r²SCAN gives ordered In$_{1.5}$Al$_{0.5}$O$_3$ [Ia$\bar{3}$] a theoretical least direct gap of 2.26 eV.